Simulation summary

W2FeSi2 (Immm, no. 71) by r²SCAN → formation energy per atom -0.1 eV per atom
Li2WTcO6 (R3, no. 146) by r²SCAN → formation energy per atom -2.2 eV per atom